Calculated properties

r2SCAN+rVV10 with HSE06 band edges predicts that the BaI2 (100) (Pnma)/MgTe (11-20) (P6_3mc) interface has a valence band step from the substrate to the film of -0.771 eV and a conduction band step from the substrate to the film of 0.0131 eV. r2SCAN+rVV10 with HSE06 band edges gives K2S (111) (Fm-3m) covered by ThTe (111) (Pm-3m) (remark: this method failed a lab check: a barrier's change between two metals on one substrate) a Schottky barrier Φ_n of -0.145 eV and a Schottky barrier Φ_p of 3.50 eV. r2SCAN+rVV10 with HSE06 band edges gives the CdF2 (111) (Fm-3m)/SnO2 (100) (P4_2/mnm) interface a valence band step from the substrate to the film of -1.70 eV and a conduction band step from the substrate to the film of 0.667 eV. r2SCAN+rVV10 gives SrMg2Bi2 (10-11) (P-3m1) with a ZrH2 (101) (I4/mmm) overlayer (remark: this method failed a lab check: work of separation) a work of separation per unit area of 0.853 J/m^2. r2SCAN+rVV10 with HSE06 band edges predicts that Pm-3m SrTl(100) on Cmcm BaZnOS(010) (remark: this method failed a lab check: a barrier's change between two metals on one substrate) has a Schottky barrier Φ_n of 0.0710 eV and a Schottky barrier Φ_p of 3.31 eV. r2SCAN+rVV10 with HSE06 band edges gives the ScPtSb (110) (F-43m)/ZrO2 (100) (P4_2/nmc) interface a valence band step from the substrate to the film of 3.90 eV and a conduction band step from the substrate to the film of -1.01 eV. r2SCAN+rVV10 with HSE06 band edges gives the BaAgP (10-10) (P6_3/mmc)/TiO2 (100) (P4_2/mnm) interface a valence band step from the substrate to the film of 3.12 eV and a conduction band step from the substrate to the film of 0.478 eV. r2SCAN+rVV10 with HSE06 band edges gives Ca2SiO4 (010) (Pnma) covered by ScAl3 (111) (Pm-3m), lattice match 2 (remark: this method failed a lab check: a barrier's change between two metals on one substrate) a Schottky barrier Φ_n of 1.91 eV and a Schottky barrier Φ_p of 4.02 eV.